First-principles data

Within B3LYP, orthorhombic Sc2Pb4NbBiO12 (Pmm2, #25) is found to have a theoretical band gap of 2.2 eV.

The (11-20) surface of rhombohedral zirconium tantalum carbide (ZrTaC2) (R-3m, #166) (4.8 Å thick) was studied in LDA, where its mean density of states in a window of roughly ±0.2 eV centred on EF equals 0.514 states/eV per atom.

Within PBE, S substituting for N (next to 3 Ge and 1 Zn) in ZnGeN2 (R3m) (1 in 14) is found to have a theoretical HOMO-LUMO gap of 0.000 eV.

A neutral Sn-on-Ge antisite (Sn_Ge) (site 1 of 7) in trigonal Sn4Ge7Si (P3m1, #156) (supercell of 36 atoms) was studied in PBEsol, where its mean density of states in a window of roughly ±0.4 eV centred on EF equals 0.163 states/eV per atom.

Within PET-MAD-S 1.6 (machine-learned potential), triclinic La3SiI5 (P-1, #2) is found to have a formation enthalpy of -1.6 eV per atom.

The (100) surface of low cristobalite (SiO2) (10.1 Å thick) was studied in AM05 (remark: doubtful: it includes the strain energy of another functional's geometry), where its surface formation energy equals 2.0 J/m^2. In the lab, SiO2 (amorphous) shows a mean surface energy of 0.26 J/m² (296 K, total surface energy, anhydrous, heat of solution).

Within PBEsol, a (110) film of Ra (about 11 Å thick, with Mo for the outermost Ra) is found to have a workfunction of 3.7 eV.

tetragonal Si2Ge5C (P-42m, #111) was studied in PBEsol, where its formation enthalpy equals 0.3 eV per atom.

orthorhombic WMoGeSi3(010) (Amm2, #38) (6.9 Å thick) was studied in PBE (remark: doubtful), where its mean density of states in a window of roughly ±0.2 eV centred on EF equals 0.676 states/eV per atom.

The (010) surface of orthorhombic platinum palladium silicide (PtPdSi2) (Pmc21, #26) (18.2 Å thick) was studied in PBE, where its mean nearest-neighbor separation equals 2.432 Å, its film thickness measured between the outermost atomic centers equals 17.04 Å and its separation of the closest pair of atoms equals 2.394 Å.

Within PBE, a neutral Cr-on-Ta antisite in CrTaO4 (Cmmm) (under -3% of biaxial strain in the (001) plane ({001} on the underlying tetragonal axes), 24-atom cell, from the pure elements) is found to have a formation energy E_f of 2.8 eV.

A neutral native La interstitial (La_i) in hexagonal La2O3 (P-3m1, #164) (in the lanthanum-rich limit, using a cell of 30 atoms) was studied in PET-OMat-S (machine-learned potential), where its formation energy E_f equals 5.3 eV.

Within PBE+D3(BJ), β-quartz BeF2 is found to have a CBM effective mass of 0.61 mₑ.

Within PBE, the (101) surface of SrFe2As2 (I4/mmm) (7.4 Å film) (remark: doubtful: it includes the strain energy of another functional's geometry) is found to have a surface formation energy of 1.2 J/m^2.

Sr at the Ba position (Sr_Ba) in cubic barium platinum phosphide (BaPtP) (P213, #198) (1 in every 8 substituted) was studied in PBE, where its mean density of states in a window of roughly ±0.4 eV centred on EF equals 0.402 states/eV per atom.

trigonal Al2NP(11-20) (P3m1, #156) (5.2 Å thick) was studied in LDA, where its CBM depth below vacuum equals 4.1 eV.